Compound  System  Theory  Remark  Result
low-density non-crystalline InGaZnO₄ (mass density 5.24 g/cm³)  O atom (bonded to 1 In, 1 Ga and 1 Zn; 3.63 Å from the defect) at an O vacancy (charge 0; the missing O was bonded to 2 In and 2 Zn; nearest metals In at 1.8 Å, In at 2.2 Å, Zn at 2.5 Å and Zn at 2.6 Å)  LAK on r2SCAN geometries  such values missed their lab check; a learned potential made the glass  quadrupole coupling C_Q of ¹⁷O 4.63 MHz
amorphous In-Zn oxide (In:Zn = 1:2)  O atom (bonded to 3 In and 1 Zn at 1.99 to 2.35 Å), defect-free, quenched sample 2  HSE06 on r2SCAN geometries  such values missed their lab check; a learned potential made the glass  quadrupole coupling C_Q of ¹⁷O 2.25 MHz
amorphous multicomponent oxide with In, Ga and Zn cations in a mole ratio of 2:1:1  O atom (bonded to 3 In and 1 Zn; to 4 In without the defect; 3.85 Å from the defect) at interstitial H (charge +1; as a hydroxyl; nearest metals Ga at 2.4 Å, In at 2.5 Å, Zn at 2.6 Å, In at 2.6 Å and Zn at 3.0 Å)  r2SCAN  such values missed their lab check; a learned potential made the glass  quadrupole coupling C_Q of ¹⁷O -3.78 MHz; field-gradient asymmetry η 0.57
amorphous In-Ga oxide (In:Ga = 1:1)  O atom (bonded to 1 In and 3 Ga at 1.87 to 2.30 Å), defect-free, quenched sample 2  LAK on r2SCAN geometries  such values missed their lab check; a learned potential made the glass  quadrupole coupling C_Q of ¹⁷O 3.34 MHz